Simulation summary

## LaFI2, sheet, two layers, parallel, I over I
r²SCAN+D3(BJ) results
binding energy per unit area between the two layers: 0.130 J m-2

## GaSe, sheet, two layers, turned 180°, Se over a deeper Se
r²SCAN+D3(BJ) results
binding energy per unit area between the two layers: 0.255 J m-2

## Po2Bi2S, sheet, two layers, turned 180°, Po over Po
rev-vdW-DF2 results
binding energy per unit area between the two layers: 0.204 J m-2

## MgSnSi2O6, sheet, two layers, parallel, Sn over Si
MACE-MPA-0+D3(BJ) (machine-learned potential) results
binding energy per unit area between the two layers: 0.340 J m-2

## In₂Ca₂S₅, ultrathin sheet, two monolayers in the same orientation, sulfur above sulfur
rVV10 results
binding energy per unit area between the two layers: 0.183 J m-2

## InSb₂Te₄, ultrathin sheet, 2L, θ = 180°, Te atop Te
optPBE-vdW results
binding energy per unit area between the two layers: 0.219 J m-2

## ordered InSe₀.₅S₀.₅, ultrathin sheet, two monolayers in the same orientation, sulfur above selenium
PET-OMAD-S+D3(BJ) (machine-learned potential) results
binding energy per unit area between the two layers: 0.300 J m-2

## PbAt2, sheet, two layers, parallel, At over Pb
SCAN+rVV10 results
binding energy per unit area between the two layers: 0.183 J m-2